formula	system	method	remark	result
Mg and Zr co-doped wurtzite AlN (4.17% and 4.17% of cation sites, respectively)	stress-free, one quasi-random Al44Mg2Zr2N48 cell, single domain	GGA-PBEsol	the same calculation in r2SCAN+rVV10 missed its lab check	piezoelectric charge constant d33 8.1 pm/V; piezoelectric charge constant d31 -3.2 pm/V; piezoelectric charge constant d15 -3.3 pm/V; effective piezoelectric coefficient d33,f of a clamped film along c 5.77 pm/V
polar o-Hf0.5Zr0.5O2 co-doped on the cation sublattice with La (12.5%) and Ta (12.5%)	stress-free, one quasi-random Hf12Zr12La4Ta4O64 cell, single domain, axis 1 the long one and 3 along the polarization as counted from fluorite	LDA	not checked against measurements; uncertain, as one strain is very soft	piezoelectric charge constant d33 -4.2 pm/V; piezoelectric charge constant d31 -8.7 pm/V; piezoelectric charge constant d32 -0.8 pm/V; piezoelectric charge constant d15 -1.1 pm/V; piezoelectric charge constant d24 18.6 pm/V
Sc-doped wurtzite GaN with Sc on 16.7% of cation sites, filling adjacent (0001) planes one after another	stress-free, Ga40Sc8N48 cell, single domain	GGA-PBEsol	the same calculation in r2SCAN+rVV10 missed its lab check	piezoelectric charge constant d33 3.7 pm/V; piezoelectric charge constant d31 -1.8 pm/V; piezoelectric charge constant d15 -4.8 pm/V; effective piezoelectric coefficient d33,f of a clamped film along c 2.57 pm/V
Al0.75Sc0.25N (wurtzite), In content 2.08% of cation sites	stress-free, one quasi-random Al35Sc12InN48 cell, single domain	HSE06	the same calculation in r2SCAN+rVV10 missed its lab check	piezoelectric charge constant d33 14.1 pm/V; piezoelectric charge constant d31 -5.3 pm/V; piezoelectric charge constant d15 -2.6 pm/V; effective piezoelectric coefficient d33,f of a clamped film along c 8.69 pm/V
polar orthorhombic (Pca21) ZrO2 with La on 6.25% of the cation sites and W on 3.12% of the cation sites	stress-free, one quasi-random Zr29La2WO64 cell, single domain, axis 1 the long one and 3 along the polarization as counted from fluorite	r²SCAN+rVV10	not checked against measurements	piezoelectric charge constant d33 -3.5 pm/V; piezoelectric charge constant d31 -4.9 pm/V; piezoelectric charge constant d32 -2.6 pm/V; piezoelectric charge constant d15 -3.8 pm/V; piezoelectric charge constant d24 8.8 pm/V; effective piezoelectric coefficient d33,f of a clamped film along c -5.77 pm/V
Zn and Zr co-doped wurtzite AlN (4.17% and 4.17% of cation sites, respectively)	stress-free, one quasi-random Al44Zn2Zr2N48 cell, single domain	LDA	the same calculation in r2SCAN+rVV10 missed its lab check	piezoelectric charge constant d33 7.5 pm/V; piezoelectric charge constant d31 -3.1 pm/V; piezoelectric charge constant d15 -3.4 pm/V; effective piezoelectric coefficient d33,f of a clamped film along c 5.34 pm/V
polar orthorhombic (Pca21) HfO2 with Ca on 6.25% of the cation sites and compensating vacancies on 3.12% of the O sites	stress-free, one quasi-random Hf30Ca2O62 cell, single domain, axis 1 the long one and 3 along the polarization as counted from fluorite	r²SCAN+rVV10	not checked against measurements	piezoelectric charge constant d33 -1.8 pm/V; piezoelectric charge constant d31 -1.4 pm/V; piezoelectric charge constant d32 -2.6 pm/V; piezoelectric charge constant d15 -2.2 pm/V; piezoelectric charge constant d24 5.9 pm/V; effective piezoelectric coefficient d33,f of a clamped film along c -3.08 pm/V
Li and Nb co-doped wurtzite GaN (4.17% and 4.17% of cation sites, respectively)	stress-free, one quasi-random Ga44Li2Nb2N48 cell, single domain	GGA-PBEsol	the same calculation in r2SCAN+rVV10 missed its lab check	piezoelectric charge constant d33 3.4 pm/V; piezoelectric charge constant d31 -1.6 pm/V; piezoelectric charge constant d15 -3.2 pm/V; effective piezoelectric coefficient d33,f of a clamped film along c 2.50 pm/V
BeO (wurtzite), Mg content 16.7% of cation sites	stress-free, one quasi-random Be40Mg8O48 cell, single domain	GGA-PBEsol	not checked against measurements	piezoelectric charge constant d33 4.3 pm/V; piezoelectric charge constant d31 -1.9 pm/V; piezoelectric charge constant d15 -1.7 pm/V; effective piezoelectric coefficient d33,f of a clamped film along c 3.05 pm/V
vacancy-compensated Gd-doped Pca2₁ ZrO2, Gd on 18.8% of cation sites and vacancies on 4.69% of O sites	stress-free, one quasi-random Zr26Gd6O61 cell, single domain, axis 1 the long one and 3 along the polarization as counted from fluorite	r²SCAN+rVV10	not checked against measurements; the polar phase is strongly distorted; a more distorted form of the stress-free polar phase is lower; linear only in small strains; functionals disagree widely	piezoelectric charge constant d33 -1.1 pm/V; effective piezoelectric coefficient d33,f of a clamped film along c -1.14 pm/V
polar orthorhombic Hf0.5Zr0.5O2 (space group 29) with a cation-site Ti fraction of 12.5%	stress-free, one quasi-random Hf14Zr14Ti4O64 cell, single domain, axis 1 the long one and 3 along the polarization as counted from fluorite	LDA	not checked against measurements; uncertain, as one strain is very soft; functionals disagree widely	piezoelectric charge constant d33 -3.0 pm/V
polar orthorhombic (Pca21) ZrO2 with Mg on 3.12% of the cation sites and compensating vacancies on 1.56% of the O sites	stress-free, one quasi-random Zr31MgO63 cell, single domain, axis 1 the long one and 3 along the polarization as counted from fluorite	r²SCAN+rVV10	not checked against measurements	piezoelectric charge constant d33 -2.2 pm/V; piezoelectric charge constant d31 -2.2 pm/V; piezoelectric charge constant d32 -3.4 pm/V; piezoelectric charge constant d15 -3.0 pm/V; piezoelectric charge constant d24 8.8 pm/V; effective piezoelectric coefficient d33,f of a clamped film along c -3.95 pm/V
Zn and Ta co-doped wurtzite GaN (33.3% and 16.7% of cation sites, respectively)	stress-free, one quasi-random Ga24Zn16Ta8N48 cell, single domain	LDA	the same calculation in r2SCAN+rVV10 missed its lab check	piezoelectric charge constant d33 9.7 pm/V; piezoelectric charge constant d31 -3.7 pm/V; piezoelectric charge constant d15 -3.0 pm/V; effective piezoelectric coefficient d33,f of a clamped film along c 6.44 pm/V
ZnO (wurtzite), Sr content 16.7% of cation sites	stress-free, one quasi-random Zn40Sr8O48 cell, single domain	r²SCAN	the same calculation in r2SCAN+rVV10 missed its lab check	piezoelectric charge constant d33 18.2 pm/V; piezoelectric charge constant d31 -8.7 pm/V; piezoelectric charge constant d15 -15.2 pm/V; effective piezoelectric coefficient d33,f of a clamped film along c 7.95 pm/V
wurtzite Al0.83Sc0.17N with compensating vacancies on 2.08% of the cation sites and compensating vacancies on 2.08% of the N sites	stress-free, one quasi-random Al39Sc8N47 cell, single domain	HSE06	-	piezoelectric charge constant d33 12.4 pm/V; piezoelectric charge constant d31 -4.3 pm/V; piezoelectric charge constant d15 -2.7 pm/V; effective piezoelectric coefficient d33,f of a clamped film along c 8.41 pm/V
wurtzite-structure Zn0.67Mg0.33O with 2.08% cation-site occupancy by hafnium and 2.08% charge-compensating metal-site vacancies	stress-free, one quasi-random Zn30Mg16HfO48 cell, single domain	r²SCAN+rVV10	this method missed its lab check	piezoelectric charge constant d33 36.3 pm/V; piezoelectric charge constant d31 -13.9 pm/V; piezoelectric charge constant d15 -9.5 pm/V; effective piezoelectric coefficient d33,f of a clamped film along c 14.40 pm/V
BeO (wurtzite), Zn content 50% of cation sites	stress-free, one quasi-random Be24Zn24O48 cell, single domain	r²SCAN	not checked against measurements	piezoelectric charge constant d33 5.7 pm/V; piezoelectric charge constant d31 -2.6 pm/V; piezoelectric charge constant d15 -3.6 pm/V; effective piezoelectric coefficient d33,f of a clamped film along c 3.66 pm/V
Mg and Si co-doped wurtzite AlN (12.5% and 12.5% of cation sites, respectively)	stress-free, one quasi-random Al36Mg6Si6N48 cell, single domain	r²SCAN	the same calculation in r2SCAN+rVV10 missed its lab check	piezoelectric charge constant d33 5.3 pm/V; piezoelectric charge constant d31 -2.2 pm/V; piezoelectric charge constant d15 -2.6 pm/V; effective piezoelectric coefficient d33,f of a clamped film along c 4.05 pm/V
polar orthorhombic HfO2 (space group 29) with a cation-site Ti fraction of 3.12%	stress-free, one quasi-random Hf31TiO64 cell, single domain, axis 1 the long one and 3 along the polarization as counted from fluorite	LDA	not checked against measurements	piezoelectric charge constant d33 -2.5 pm/V; piezoelectric charge constant d31 -1.8 pm/V; piezoelectric charge constant d32 -1.9 pm/V; piezoelectric charge constant d15 -2.1 pm/V; piezoelectric charge constant d24 7.7 pm/V; effective piezoelectric coefficient d33,f of a clamped film along c -3.71 pm/V
polar orthorhombic (Pca21) Hf0.5Zr0.5O2 with La on 12.5% of the cation sites and compensating vacancies on 3.12% of the O sites	stress-free, one quasi-random Hf14Zr14La4O62 cell, single domain, axis 1 the long one and 3 along the polarization as counted from fluorite	HSE06	not checked against measurements; the polar phase is strongly distorted; functionals disagree widely	piezoelectric charge constant d33 0.7 pm/V; effective piezoelectric coefficient d33,f of a clamped film along c -1.58 pm/V
wurtzite-structure ZnO with 4.17% cation-site occupancy by gallium and 2.08% charge-compensating metal-site vacancies	stress-free, one quasi-random Zn45Ga2O48 cell, single domain	r²SCAN+rVV10	this method missed its lab check	piezoelectric charge constant d33 13.6 pm/V; piezoelectric charge constant d31 -6.9 pm/V; piezoelectric charge constant d15 -14.2 pm/V; effective piezoelectric coefficient d33,f of a clamped film along c 6.29 pm/V
polar orthorhombic (Pca21) ZrO2 with Dy on 6.25% of the cation sites and compensating vacancies on 1.56% of the O sites	stress-free, one quasi-random Zr30Dy2O63 cell, single domain, axis 1 the long one and 3 along the polarization as counted from fluorite	HSE06	not checked against measurements	piezoelectric charge constant d33 -1.4 pm/V; piezoelectric charge constant d31 -3.4 pm/V; piezoelectric charge constant d32 -2.7 pm/V; piezoelectric charge constant d15 -3.7 pm/V; piezoelectric charge constant d24 7.5 pm/V; effective piezoelectric coefficient d33,f of a clamped film along c -3.23 pm/V
vacancy-compensated Co-doped Pca2₁ ZrO2, Co on 6.25% of cation sites and vacancies on 3.12% of O sites	stress-free, one quasi-random Zr30Co2O62 cell, single domain, axis 1 the long one and 3 along the polarization as counted from fluorite	HSE06	not checked against measurements	piezoelectric charge constant d33 -0.7 pm/V; piezoelectric charge constant d31 -4.3 pm/V; piezoelectric charge constant d32 -3.1 pm/V; piezoelectric charge constant d15 -4.3 pm/V; piezoelectric charge constant d24 6.9 pm/V; effective piezoelectric coefficient d33,f of a clamped film along c -2.77 pm/V
polar orthorhombic (Pca21) ZrO2 with Gd on 12.5% of the cation sites and Ta on 12.5% of the cation sites	stress-free, one quasi-random Zr24Gd4Ta4O64 cell, single domain, axis 1 the long one and 3 along the polarization as counted from fluorite	HSE06	not checked against measurements; uncertain, as one strain is very soft	piezoelectric charge constant d33 -4.3 pm/V; piezoelectric charge constant d31 -16.7 pm/V; piezoelectric charge constant d32 -2.1 pm/V; piezoelectric charge constant d15 -10.2 pm/V; piezoelectric charge constant d24 8.3 pm/V